{"compound": "MoWSe2Te2", "space_group": "No. 187", "system": "+1.5% uniaxial deformation along [1-100]", "method": "rVV10", "remark": "doubtful", "harmonic mean of the directional hole effective masses [m₀]": 0.862}
{"compound": "W4S7Se", "space_group": "No. 156", "system": "-0.5% biaxial strain parallel to (0001)", "method": "GFN1-xTB (tight binding)", "harmonic mean of the directional hole effective masses [m₀]": 0.784, "E_strained − E_unstrained [meV atom⁻¹]": 0.634, "avg. in-plane stress (+ = tension) [GPa]": -1.179}
{"compound": "K3ClI2", "space_group": "P-3m1", "method": "GGA-PBEsol", "harmonic mean of the directional hole effective masses [m₀]": 1.127, "G_Hill [GPa]": 7.12, "aggregate Young's modulus Y (VRH) [GPa]": 18.21, "single-crystal elastic constant C11 [GPa]": 22.42, "single-crystal elastic constant C12 [GPa]": 8.00}
{"compound": "Fe3AlO6", "space_group": "R3", "method": "GGA-PBE", "remark": "doubtful", "harmonic mean of the directional hole effective masses [m₀]": 1.349}
{"compound": "β-HgCu2I4", "system": "+2.4% uniaxial deformation along [110]", "method": "GFN1-xTB (tight binding)", "harmonic mean of the directional hole effective masses [m₀]": 1.519, "E_strained − E_unstrained [meV atom⁻¹]": 1.779, "axial stress under uniaxial loading (tensile positive) [GPa]": 0.690}
{"compound": "Ge3Si3N8", "space_group": "No. 5", "system": "+1.5% biaxial strain parallel to (001)", "method": "GGA-PBEsol", "remark": "doubtful", "harmonic mean of the directional hole effective masses [m₀]": 1.422}
{"compound": "MoSe2", "system": "sheet, at the lattice parameters of MoS2", "method": "LDA", "harmonic mean of the directional hole effective masses [m₀]": 0.768}
{"compound": "Ti2SnPb3O9", "space_group": "No. 123", "method": "GGA-PBE", "remark": "doubtful", "harmonic mean of the directional hole effective masses [m₀]": 0.505}
{"compound": "GaBN2", "space_group": "No. 187", "method": "rev-vdW-DF2", "remark": "doubtful", "harmonic mean of the directional hole effective masses [m₀]": 0.516}
{"compound": "MgGeO3", "space_group": "No. 155", "system": "biaxially strained by +1.6% in the (11-20) plane, cell otherwise fixed", "method": "GGA-PBE", "remark": "doubtful", "harmonic mean of the directional hole effective masses [m₀]": 2.430}
{"compound": "SiO2", "space_group": "No. 5", "system": "-2% uniaxial deformation along [010]", "method": "optB88-vdW", "remark": "doubtful", "harmonic mean of the directional hole effective masses [m₀]": 4.763}
{"compound": "InGa3Se3S", "space_group": "P3m1", "system": "-2% biaxial strain in the (0001) plane", "method": "r²SCAN+rVV10", "harmonic mean of the directional hole effective masses [m₀]": 0.407, "E_strained − E_unstrained [meV atom⁻¹]": 7.682, "avg. in-plane stress (+ = tension) [GPa]": -2.554}